DFT results

Au2Pt2La (Immm, no. 71) was studied in HSE06, where its energy of formation equals -0.64 eV/atom.

PtPdCa2O6 (P312, no. 149) was studied in PBEsol+DMFT, where its largest lasting moment of a d shell in the paramagnet equals 0.000 μB and its largest instantaneous moment of a d shell equals 1.103 μB.

A substitutional tantalum impurity at the niobium site in Al4Nb2Y (I4/mmm, no. 139) (1/8 substitution) was studied in r²SCAN, where its substitution energy equals 0.17 eV.

FeSr2O3 (Immm, no. 71) was studied in HISS, where its net moment equals 0.67 μB/atom.